Within r2SCAN meta-GGA, Nb$_4$Pt(100) surface in #69 (3.4 Å thin film) is found to have a surface energy of 2.5 J/m2.